First-principles data

DFT-r2SCAN gives tetragonal TlPt5Si (P4/mmm, No. 123) a mean E_vac for a set of vacancies of 0.42 eV.

DFT-r2SCAN predicts that tetragonal GaNi4La2Si3 (P-4m2, No. 115) has a mean E_vac for a set of vacancies of 1.54 eV.

DFT-r2SCAN gives tetragonal AuTa2 (P4_2/mnm, No. 136) a mean E_vac for a set of vacancies of 2.11 eV.

DFT-r2SCAN gives orthorhombic Ir2MgY2 (Immm, No. 71) a mean E_vac for a set of vacancies of 1.98 eV.

r2SCAN+rVV10 gives orthorhombic Sr11Sb10 (Immm, No. 71) a mean E_vac for a set of vacancies of 0.54 eV.

DFT-r2SCAN gives fluorite-type Sn2Pt a mean E_vac for a set of vacancies of 0.46 eV.

DFT (LDA) predicts that orthorhombic Ba3Ge5 (Cmcm, No. 63) has a mean E_vac for a set of vacancies of 1.17 eV.

DFT-r2SCAN predicts that tetragonal Al2ZrGe (I4/mmm, No. 139) has a mean E_vac for a set of vacancies of 0.75 eV.

DFT-PBEsol predicts that hexagonal CuSb (P6_3/mmc, No. 194) has a mean E_vac for a set of vacancies of 0.71 eV.

DFT-r2SCAN gives tetragonal Mn2CaGe2 (I4/mmm, No. 139) a mean E_vac for a set of vacancies of 1.52 eV.

DFT-r2SCAN predicts that hexagonal Sn4Co8Y3 (P6_3mc, No. 186) has a mean E_vac for a set of vacancies of 0.84 eV.

DFT-r2SCAN gives orthorhombic Rh2CaSi (Pnma, No. 62) a mean E_vac for a set of vacancies of 1.23 eV.

DFT-r2SCAN gives HoFe6Ge6 (Cmcm) a mean E_vac for a set of vacancies of 1.06 eV.

DFT-r2SCAN predicts that monoclinic Au3Sr2Si (Cm, No. 8) has a mean E_vac for a set of vacancies of 1.05 eV.

DFT-r2SCAN predicts that MnGe2 (I4/mcm) has a mean E_vac for a set of vacancies of 0.94 eV.

DFT-r2SCAN predicts that monoclinic RuNi3Si4 (Pm, No. 6) has a mean E_vac for a set of vacancies of 1.58 eV.

DFT-r2SCAN predicts that monoclinic Al9Mn3Sr (C2/m, No. 12) has a mean E_vac for a set of vacancies of 1.28 eV.

DFT-r2SCAN predicts that tetragonal Co4Fe3 (I4/mmm, No. 139) has a mean E_vac for a set of vacancies of 1.98 eV.

r2SCAN+rVV10 gives hexagonal Al2Ni3Ca (P6/mmm, No. 191) a mean E_vac for a set of vacancies of 1.77 eV.

DFT-r2SCAN predicts that tetragonal NiCaGe3 (I4mm, No. 107) has a mean E_vac for a set of vacancies of 1.18 eV.

DFT-r2SCAN gives monoclinic MoNbSi4 (P2, No. 3) a mean E_vac for a set of vacancies of 1.86 eV.

DFT-r2SCAN gives orthorhombic Rh6VTi5 (Immm, No. 71) a mean E_vac for a set of vacancies of 1.72 eV.

DFT-r2SCAN gives tetragonal CuMg3Sc4 (P4/mmm, No. 123) a mean E_vac for a set of vacancies of 1.58 eV.

DFT-r2SCAN predicts that Zr2Fe3Al (P63/mmc) has a mean E_vac for a set of vacancies of 2.82 eV.